ordered PbSe0.25Te0.75 [P4/mmm, no. 123], (110) in-plane biaxial strain of +3%, no out-of-plane cell relaxation
functional: DFT (PBEsol)
E_strain: 21.33 meV/atom
average in-plane normal stress (+ tensile, − compressive): 3.227 GPa